Calculated properties

Li3MoO3F3 [R3] | RPA@r2SCAN | ΔE$_f$ -2.61 eV per atom
Sc3Cu3SeS5 [P31m] | r2SCAN | reciprocal of the direction-averaged inverse hole effective mass 0.605 m_0
C$_{18}$H$_{10}$Cl$_2$O$_2$S$_2$ [P-1, No. 2], at 0.5 GPa | TASK (remark: doubtful) | CBM effective mass 5.81 m_0
Ba$_2$MnTeO$_6$ [Fm-3m, No. 225] | r2SCAN (remark: doubtful: two programs disagree under PBEsol) | ⟨d$_{NN}$⟩ (Te site, 6-fold coordination) 1.942 Å